Sc2YN3 (Pmmn), carbon dopant on a nitrogen site (next to 4 Sc and 2 Y), 4.17% C doping by PBEsol (remark: doubtful: the moment doesn't fit the electron count, so bands are partly filled on this k-mesh) → calculated occupied-unoccupied gap 0.000 eV
Rb2KVOF5 (I4mm), Ba substituting for Rb, 1 in 6 by DD-RSH-CAM → calculated occupied-unoccupied gap 0.000 eV, net spin magnetisation per cell 4 μB, largest single-site spin moment (m_max) 1.700 μB
MnZn2PN4 (Fmm2), tin dopant on a phosphorus site, 1 in every 4 substituted by PBE0 → calculated occupied-unoccupied gap 0.000 eV
GaIn6As7 (R3m), germanium dopant on an arsenic site (site 4 of 7), 4.76% Ge doping by PBEsol+D3 → calculated occupied-unoccupied gap 0.000 eV
ZrFeBr6 (C2/m) by r2SCAN0 → calculated occupied-unoccupied gap 4.313 eV, largest single-site spin moment (m_max) 3.743 μB
GaIn5As3Sb3 (Cm), neutral missing antimony atom (next to 4 In), supercell of 36 atoms by BEEF-vdW → calculated occupied-unoccupied gap 0.000 eV
AuRbTe (P63/mmc), antimony dopant on a tellurium site, 1 in every 8 substituted by HSE06 → calculated occupied-unoccupied gap 0.000 eV
In6N3PAs2 (Cm) by TM (remark: doubtful: the k-points may have missed a band edge, or a crossing of bands) → calculated occupied-unoccupied gap 0.036 eV
VAgF6 (R-3), mercury dopant on a silver site, 1 in every 4 substituted by HSE06 → calculated occupied-unoccupied gap 0.042 eV, net spin magnetisation per cell 1 μB, largest single-site spin moment (m_max) 0.399 μB
V2Nb3Ta2N7 (P3m1), phosphorus dopant on a nitrogen site (site 1 of 7), 4.76% P doping by vdW-DF-C09 → calculated occupied-unoccupied gap 0.000 eV
Pb7S5SeTe (Imm2), neutral missing sulfur atom (site 3 of 5), supercell of 28 atoms by r2SCAN+SOC → calculated occupied-unoccupied gap 0.193 eV
As2Se5 (Fdd2), antimony dopant on a selenium site (next to 1 As and 1 Se), 1 in every 20 substituted by HSE06 → calculated occupied-unoccupied gap 1.057 eV
ZnHgSSe (Pm), antimony dopant on a zinc site (site 1 of 3), 1 in every 6 substituted by rVV10 → calculated occupied-unoccupied gap 0.000 eV
BiCuBa2O6 (I4/mmm) by HSEsol → calculated occupied-unoccupied gap 0.000 eV
kesterite SnZnCu2Se4, chromium dopant on a tin site, 20% Cr doping by PBEsol → calculated occupied-unoccupied gap 0.093 eV
AgNaN2O4 (Fdd2), neutral missing oxygen atom (3-fold site), supercell of 32 atoms by PBEsol → calculated occupied-unoccupied gap 0.443 eV
Mo2WSe2Te4 (P3m1), phosphorus dopant on a tellurium site (site 2 of 4), 1 in every 28 substituted by HSE06 → calculated occupied-unoccupied gap 0.499 eV, net spin magnetisation per cell 1 μB, largest single-site spin moment (m_max) 0.196 μB
GeSi3 (Cmcm), (010) biaxial strain, ε_∥ = +2.4% by vdW-DF-C09 → calculated occupied-unoccupied gap 0.164 eV
SnGe3Si12 (Cm), neutral Si vacancy (site 3 of 12), 48-atom cell by HSE06 (remark: doubtful: the moment doesn't fit the electron count, so bands are partly filled on this k-mesh) → calculated occupied-unoccupied gap 0.000 eV, net spin magnetisation per cell 1 μB, largest single-site spin moment (m_max) 0.159 μB
Pt2BaP3 (P21/c), cobalt dopant on a platinum site (site 1 of 3), 1 in every 8 substituted by TPSSh (remark: doubtful: a hybrid seldom loses a moment, so this one has probably kept a false state from its start) → calculated occupied-unoccupied gap 0.000 eV, net spin magnetisation per cell 0.003 μB, largest single-site spin moment (m_max) 0.012 μB
Hg2Cd3Se5 (Cm), antimony dopant on a selenium site (site 3 of 5), 1 in every 15 substituted by SCAN+rVV10 → calculated occupied-unoccupied gap 0.000 eV
Ga6In2As5Sb3 (P3m1), germanium dopant on an arsenic site (site 3 of 5), 1 in every 15 substituted by r2SCAN+D3(BJ) → calculated occupied-unoccupied gap 0.000 eV
In2PSb (P3m1), neutral indium antisite on the phosphorus site (site 2 of 3), supercell of 36 atoms by BEEF-vdW (remark: doubtful: the moment doesn't fit the electron count, so bands are partly filled on this k-mesh) → calculated occupied-unoccupied gap 0.000 eV
IrRuNbMg (F-43m) by PBEsol → calculated occupied-unoccupied gap 0.000 eV